## gamma-Ba4Ta2O9 (P6_3/m)
r²SCAN results
thermal expansion at 300 K (a): 11.7 ppm/K
thermal expansion at 300 K (b): 11.7 ppm/K
thermal expansion at 300 K (c): -6.6 ppm/K

## TlClO4 (Pnma), holes
r²SCAN + spin-orbit coupling results
highest power factor over relaxation time (300 K): 8.4 ×10¹⁰ W/(m K² s)
highest power factor over relaxation time (600 K): 15 ×10¹⁰ W/(m K² s)
highest power factor over relaxation time (900 K): 18 ×10¹⁰ W/(m K² s)

## skippenite (Bi2TeSe2) (R-3m), electrons
HSE06 + spin-orbit coupling results
highest power factor over relaxation time (with a coefficient of at least 100 microvolt per K, 600 K): 5.7 ×10¹⁰ W/(m K² s)
highest power factor over relaxation time (with a coefficient of at least 100 microvolt per K, 900 K): 12 ×10¹⁰ W/(m K² s)

## BaVO2(AsO4) (P21/c), at 300 K
r²SCAN results
cubic forces at classical thermal displacements percent of harmonic: 15
four phonon percent of heat carrying phonons scattering: 14
tunnelling percent of conductivity: 20

## monoclinic Ag4CdSi2S7 (Cc)
r²SCAN results
strongest infrared line: 429 cm-1
strongest infrared line's intensity: 727 km/mol
total infrared intensity: 4546 km/mol
highest polar longitudinal frequency: 577 cm-1

## rhombohedral MgMnF6 (R-3)
r²SCAN+U results
energy above hull: 0.0 meV/atom
density: 3.43 g/cm³
measured: density = 3.39 g/cm³ (LiSbF6 type, X-ray density)

## Mg3MnO2(BO3)2 (C2/m)
r²SCAN+U results
formation energy: -2.75 eV per atom

## Ni2Zn3Si (Fd-3m)
r²SCAN results
plasma energy: 4.9 eV
root mean square Fermi speed: 0.63 ×10⁶ m/s
coupling weighted logarithmic mean phonon energy: 19 meV
coupling weighted root mean square phonon energy: 23 meV
lambda times mean square phonon energy: 150 meV²
phonon energy below which half of lambda lies: 18 meV

## Ba3Ca3As4P2 (P-62m)
r²SCAN+rVV10 and r²SCAN results
remark: signs depend on the cell's orientation
piezoelectric stress coefficient (e11): -0.26 C/m²

## double perovskite Ba2ScSbO6
r²SCAN results
rms displacement along one axis at 298 K (Ba): 0.073 Å
rms displacement along one axis at 298 K (Sc): 0.060 Å
rms displacement along one axis at 298 K (Sb): 0.048 Å
rms displacement along one axis at 298 K (O): 0.081 Å

## cubic Ag3Sn2Si3P6 (I-43m)
r²SCAN results
static dielectric constant: 23.8

## orthorhombic Na2BaAl4Si4O16 (Iba2)
r²SCAN results
rms displacement along one axis at 0 K (Na): 0.068 Å
rms displacement along one axis at 0 K (Ba): 0.037 Å
rms displacement along one axis at 0 K (Al): 0.044 Å
rms displacement along one axis at 0 K (Si): 0.042 Å
rms displacement along one axis at 0 K (O): 0.059 Å

## TlPO3 (P21/c)
r²SCAN results
electronic permittivity: 3.21
ionic permittivity: 11.0
refractive index: 1.79
birefringence: 0.053
reflectance below the gap: 0.080
electronic polarisability: 8.29 Å³ per formula unit

## orthorhombic diindium trisulfide (In2S3) (Cmc2_1)
r²SCAN+rVV10 and r²SCAN results
electron Frohlich coupling: 0.595
electron polaron binding: 21 meV
electron polaron mass: 0.20 m_e
mean longitudinal polar phonon: 35 meV

## cubic Rb2KInF6, hole transport
r²SCAN + spin-orbit coupling results
Seebeck coefficient at 900 K (doping 1e+18 per cm³): 871 μV/K
Seebeck coefficient at 900 K (doping 1e+19 per cm³): 673 μV/K
Seebeck coefficient at 900 K (doping 1e+20 per cm³): 474 μV/K
Seebeck coefficient at 900 K (doping 1e+21 per cm³): 275 μV/K

## trigonal MgRuIrO6 (P-31c), at 300 K
r²SCAN results
remark: metallic, and in good metals electrons carry most of the heat; the lattice part leaves out scattering by electrons, so may be too high
lattice thermal conductivity: 20 W/(m K)
isotopically pure lattice thermal conductivity: 20 W/(m K)
lattice thermal conductivity in 100 nm grains: 9.4 W/(m K)
lattice thermal diffusivity: 6.7 mm²/s
isochoric heat capacity: 3.01 MJ/(m³ K)
heat capacity weighted anharmonic linewidth percent of frequency: 0.88

## Aurivillius-phase Bi2W2O9 (Pbcn)
r²SCAN results
largest Pockels coefficient: 0.00 pm/V
largest n3r: 0.00 pm/V
largest n3r over the permittivity along the field: 0.00 pm/V

## trigonal Sr3Ga3Ge2TaO14 (P321), electrons as charge carriers
HSE06 + spin-orbit coupling results
Seebeck coefficient at 600 K (doping 1e+18 per cm³): -484 μV/K
Seebeck coefficient at 600 K (doping 1e+19 per cm³): -289 μV/K
Seebeck coefficient at 600 K (doping 1e+20 per cm³): -118 μV/K

## rhombohedral Rb2Sn2O3 (R-3m)
r²SCAN results
remark: without LO-TO splitting
highest zone-center phonon: 697 cm⁻¹

## rhombohedral ZnCo3O7 (R-3), at 600 K
r²SCAN+U results
median speed (heat carriers along the best direction): 3.3 km/s
median lifetime (heat carriers along the best direction): 8.9 ps

## β-technetium(III) chloride, at 600 K
r²SCAN+rVV10 results
median speed (heat carriers along the worst direction): 1.4 km/s
median lifetime (heat carriers along the worst direction): 14 ps

## BaMg3TiN4 (Cm)
r²SCAN results
highest mode slope: 5.8 cm-1/GPa
highest mode Gruneisen parameter: 0.86
least Gruneisen parameter of modes from 50 cm-1: 0.43
bulk modulus: 112 GPa

## rhombohedral TlTmTe2 (R-3m)
r²SCAN+rVV10 results
rms displacement at 298 K (Tl, c): 0.148 Å
rms displacement at 298 K (Tl, perpendicular to c): 0.156 Å
rms displacement at 298 K (Tm, c): 0.112 Å
rms displacement at 298 K (Tm, perpendicular to c): 0.100 Å
rms displacement at 298 K (Te, c): 0.106 Å
rms displacement at 298 K (Te, perpendicular to c): 0.103 Å

## tetragonal ordered Hf0.5Zr0.5O2 (P4/nbm)
r²SCAN results
remark: has imaginary modes; without LO-TO splitting
highest zone-center phonon: 721 cm⁻¹

## monoclinic niobium(IV) oxide (NbO2) (C2/m)
r²SCAN + spin-orbit coupling results
remark: The undoped crystal's own electrons and holes change the coefficient by 10 μV/K or more up to 10²¹ per cm³ at 300 K, up to 10²¹ at 600 K and up to 10²¹ at 900 K, and the second set's often at heavier doping and lower temperature too. Those values, of which some even have their sign reversed, hang on the overlap, and on giving electrons and holes the same relaxation time. r2SCAN can close a real gap. HSE06 gives these bands a gap of 0.33 eV
undoped Seebeck coefficient (300 K): 1 μV/K
undoped Seebeck coefficient (600 K): -27 μV/K
undoped Seebeck coefficient (900 K): -45 μV/K

## trigonal CdPtCl6 (P-31c), at 300 K
r²SCAN+rVV10 results
lattice thermal conductivity within one 100 nm grain (a): 1.3 W/(m K)
lattice thermal conductivity within one 100 nm grain (b): 1.3 W/(m K)
lattice thermal conductivity within one 100 nm grain (c): 0.49 W/(m K)

## CaBiO(CO3)F (Pcca)
r²SCAN results
nearest neighbours (C–O): 1.27 Å
nearest neighbours (Bi–O): 2.28 Å
nearest neighbours (Ca–F): 2.29 Å

## C8H10N4NiO6S2 (P-1)
r²SCAN+rVV10 results
vibrational free energy (50 K): 185 meV/atom
vibrational free energy (100 K): 184 meV/atom
vibrational free energy (200 K): 179 meV/atom
vibrational free energy (298 K): 169 meV/atom
vibrational free energy (600 K): 118 meV/atom
vibrational free energy (1000 K): 11 meV/atom

## monoclinic Ba2NdRuO6 (C2/m)
r²SCAN results
rms displacement at 298 K (Ru, a): 0.057 Å
rms displacement at 298 K (Ru, b): 0.055 Å
rms displacement at 298 K (Ru, c): 0.055 Å
rms displacement at 298 K (O, a): 0.107 Å
rms displacement at 298 K (O, b): 0.112 Å
rms displacement at 298 K (O, c): 0.105 Å

## orthorhombic lanthanum yttriate (LaYO3) (Imma)
r²SCAN results
energy above hull: 53 meV/atom
cohesive energy: 7.04 eV/atom
density: 5.92 g/cm³

## hexagonal ErCuPb (P6_3mc), hole transport
r²SCAN + spin-orbit coupling results
remark: The undoped crystal's own electrons and holes change the coefficient by 10 μV/K or more up to 10²⁰ per cm³ at 300 K, up to 10²¹ at 600 K and up to 10²¹ at 900 K, and the second set's often at heavier doping and lower temperature too. Those values, of which some even have their sign reversed, hang on the overlap, and on giving electrons and holes the same relaxation time. r2SCAN can close a real gap. In the DFT code and without spin-orbit coupling, HSE06 gives these bands no gap
Seebeck coefficient at 300 K (doping 1e+18 per cm³): -14 μV/K
Seebeck coefficient at 300 K (doping 1e+19 per cm³): -14 μV/K
Seebeck coefficient at 300 K (doping 1e+20 per cm³): -15 μV/K
Seebeck coefficient at 300 K (doping 1e+21 per cm³): 5 μV/K

## monoclinic ordered CuAlTe0.5S1.5 (C2), electrons as charge carriers
r²SCAN + spin-orbit coupling results
highest power factor over relaxation time (300 K): 3.0 ×10¹⁰ W/(m K² s)
highest power factor over relaxation time (600 K): 10 ×10¹⁰ W/(m K² s)
highest power factor over relaxation time (900 K): 20 ×10¹⁰ W/(m K² s)